MgBi<sub>2</sub>O<sub>4</sub> (space group C2/m), (010) face, slab thickness = 8.4 Å by SevenNet-0+D3(BJ) (machine-learned potential) => surface energy per unit area 1.04 J/m²
Pt<sub>2</sub>Au (space group P-3m1), (0001) face, slab thickness = 20.9 Å by SG4 => surface energy per unit area 1.71 J/m²
UHg<sub>2</sub> (space group P6/mmm), (10-11) face, slab thickness = 9.8 Å by r2SCAN (remark: doubtful: it includes the strain energy of another functional's geometry) => surface energy per unit area 1.19 J/m²
RaPo3 (space group P4/mbm), (100) surface, 16.5 Å film by PBEsol => surface energy per unit area 0.29 J/m²
Rh<sub>4</sub>Cu (space group R-3m), (10-11) face, slab thickness = 9.2 Å by PET-OMAD-S (machine-learned potential) => surface energy per unit area 2.48 J/m²
ordered PbS<sub>0.4</sub>Se<sub>0.2</sub>Te<sub>0.4</sub> (space group C2/m), (010) face, slab thickness = 6.5 Å by HSE06 => surface energy per unit area 0.47 J/m²
Ca<sub>2</sub>Mg<sub>2</sub>Cu (space group R-3m), (11-20) face, slab thickness = 7.8 Å by HSE06 (remark: doubtful: it includes the strain energy of another functional's geometry) => surface energy per unit area 0.66 J/m²
MoPt<sub>2</sub> (space group Immm), (110) face, slab thickness = 11.3 Å by r2SCAN => surface energy per unit area 2.17 J/m²
FeCo<sub>5</sub> (space group Cmmm), (010) face, slab thickness = 15.8 Å by PBEsol => surface energy per unit area 3.03 J/m²
L12 Fe<sub>3</sub>Pt (space group Pm-3m), (311) face, slab thickness = 6.6 Å by N12 (remark: doubtful: it includes the strain energy of another functional's geometry) => surface energy per unit area 2.43 J/m²
W<sub>4</sub>Rh<sub>5</sub>Zn (space group P4/mmm), (110) face, slab thickness = 5.8 Å by HSE06 (remark: doubtful: it includes the strain energy of another functional's geometry) => surface energy per unit area 3.16 J/m²
NbRh (space group Pmma), (100) face, slab thickness = 6.8 Å by PET-MAD-S 1.6 (machine-learned potential) => surface energy per unit area 2.33 J/m²